Computed values

Calculations on La6Pd12PtZn4 in Im-3m, No. 229 (two solute atoms far from each other) with PBEsol yield a DOS near EF (about ±0.4 eV) of 0.381 states/eV per atom and a pair interaction energy (negative = attractive) of -0.008 eV.
With HSEsol, we obtain for Sb substituting for Te (site 3 of 3) in Hf4S5Te3 in Pm (1 in 6) a DOS near EF (about ±0.4 eV) of 0.098 states/eV per atom.
With HSE12s, we obtain for AuCuInSn3 in P3m1 a DOS near EF (about ±0.4 eV) of 0.333 states/eV per atom.
With SCAN+rVV10, we obtain for TaTi3Ru2Rh2Co4Al4 in Fmm2, No. 42 a DOS near EF (about ±0.4 eV) of 0.671 states/eV per atom.
With optB86b-vdW, we obtain for Th3P4-type Np3As4 in I-43d a DOS near EF (about ±0.4 eV) of 2.283 states/eV per atom, a spin polarisation near the Fermi level of 88.29 % and a max. atomic spin moment ms of 3.109 μ_B. As measured, it has an ordered moment of 1.74 μB (Th3P4 type, for Np).
Calculations on Co2ZrGe2 in Fmmm, No. 69 with SCAN yield a DOS near EF (about ±0.4 eV) of 0.567 states/eV per atom.
Calculations on IrCoNi2Al4 in R-3m, No. 166 with r2SCAN-L yield a DOS near EF (about ±0.4 eV) of 0.448 states/eV per atom, a spin polarisation near the Fermi level of -23.81 % and a max. atomic spin moment ms of 0.901 μ_B.
With vdW-DF, we obtain for La2ZrRuAs2O2 in P-4m2, No. 115 a DOS near EF (about ±0.4 eV) of 0.288 states/eV per atom.
With LDA, we obtain for Ti10BC5Si4 in P2/m, No. 10 a DOS near EF (about ±0.4 eV) of 0.329 states/eV per atom.
With HSE06, we obtain for Sr2Al3 in Cmcm a DOS near EF (about ±0.4 eV) of 0.485 states/eV per atom.
With r2SCAN+rVV10, we obtain for neutral antisite Ni on the As sublattice in Ca6NiAs2 in P-62m, No. 189 (27 atoms/cell) a DOS near EF (about ±0.4 eV) of 0.481 states/eV per atom.
With HSE12s, we obtain for substitutional As on the Si site (12-fold site) in Ti10Si7 in P-31m, No. 162 (substitution level 1/14) a DOS near EF (about ±0.4 eV) of 0.491 states/eV per atom.
Calculations on neutral antisite Ge on the Pd sublattice in HfPdGe in P6_3mc, No. 186 (36 atoms/cell) with r2SCAN+SOC yield a DOS near EF (about ±0.4 eV) of 0.295 states/eV per atom.
Calculations on substitutional Zn on the In site in Sc4InSe6 in P2_1/m, No. 11 (substitution level 1/4) with r2SCAN+rVV10 yield a DOS near EF (about ±0.4 eV) of 0.334 states/eV per atom.
Calculations on substitutional Al on the Si site (site 1 of 4) in Ge2Si2C in Imm2, No. 44 (substitution level 1/20) with HSEsol yield a DOS near EF (about ±0.4 eV) of 0.076 states/eV per atom.
With r2SCAN+D3(BJ), we obtain for As substituting for Se in VZrS2Se2 in P-3m1 (25% As) a DOS near EF (about ±0.4 eV) of 0.386 states/eV per atom, a spin polarisation near the Fermi level of 52.29 %, a total spin moment per cell of 1.505 μ_B and a max. atomic spin moment ms of 1.400 μ_B.